Within derived from a search for surface states (r2SCAN+rVV10), monoclinic ZnBe3Se4 (zinc beryllium selenide) (Cm, No. 8) (remark: may differ on a face or cut of like energy) is found to have a surface-to-bulk band gap ratio (semilocal DFT) of 90 %.
orthorhombic Tb8Ag8LiRb15Cl48 (Fmm2, No. 42) was studied in r2SCAN+rVV10, where its E_f equals -2.15 eV per atom.
triclinic In3AsSe6 (P-1, No. 2) was studied in HSE06+D3, where its calculated Eg^dir equals 1.36 eV, its calculated band gap including spin-orbit coupling equals 0.98 eV, its volumetric mass density equals 6.06 g/cm3 and its energy relative to competing phases equals 11 meV atom⁻¹.
trigonal K2TeO3 (potassium tellurite) (P-3, No. 147) was studied in r2SCAN+rVV10, without spin-orbit coupling, averaged at 300 K, over all directions, where its mean hole effective mass mh* equals 2.87 m_0.
monoclinic ZnCu2SiTe4 (Pc, No. 7) was studied in r2SCAN, where its volumetric mass density equals 5.71 g/cm3, its energy relative to competing phases equals 13 meV atom⁻¹ and its cohesive energy Ec equals 3.10 eV per atom. Experimentally, ZnCu2SiTe4 (stannite, I-42m) has a density of 5.77 g/cm³ (300 K, X-ray).
Within r2SCAN+U, monoclinic CoKP2O7 (P21/c, No. 14) is found to have a maximum local magnetic moment of 3.06 μ_B, a magnetic polarization J of 0.00 T and an energy of the lowest non-ferromagnetic order relative to the ferromagnetic state of -17 meV per magnetic atom.
hexagonal YZrB4 (yttrium zirconium boride) (P6/mmm, No. 191) was studied in r2SCAN, where its volumetric mass density equals 5.55 g/cm3, its energy relative to competing phases equals -6 meV atom⁻¹, its cohesive energy Ec equals 6.61 eV per atom and its DOS at the Fermi level equals 0.23 per eV per atom.
rhombohedral Sc6V13C18 (scandium vanadium carbide) (R-3, No. 148) was studied in r2SCAN, where its bulk modulus B equals 243 GPa.
orthorhombic La5Y3O12 (lanthanum yttrium oxide) (I212121, No. 24) was studied in HSE06, where its E_f equals -3.58 eV per atom.
The (001) surface of tetragonal BaSrRu4As4 (barium strontium ruthenium arsenide) (P4/mmm, No. 123) was studied in r2SCAN, where its valence band maximum below the vacuum level equals 1.32 eV.
Within HSE06, monoclinic SnHgAg2SeS3 (Cm, No. 8) is found to have a calculated Eg^dir of 0.80 eV and a calculated band gap including spin-orbit coupling of 0.80 eV.
The (101) surface of CaMgGe (Pnma) was studied in r2SCAN (remark: on (101), with the saddle 0.17 eV below the gas), where its DFT-r2SCAN reaction barrier for NH3 dissociation starting from the free molecule and clean surface equals 0.00 eV.
Within r2SCAN, hexagonal Ba2AlNbO6 (barium aluminum niobate) (P63mc, No. 186) is found to have a net spin moment of 0.00 μB/atom.
SrCaCu4 (Imm2) was studied in r2SCAN, where its cell volume per atom equals 19.4 Å³/atom.
ScInS2 (P63/mmc) was studied in the study of doping limits (r2SCAN, against HSE06's band edges), where its lowest Fermi level attainable by p-type doping, referenced to the VBM equals -0.09 eV and its n-type doping limit below the CBM equals 0.63 eV.
Within HSE06, monoclinic CsWS3 (cesium tungsten sulfide) (C2/m, No. 12) is found to have a calculated Eg^dir of 2.29 eV.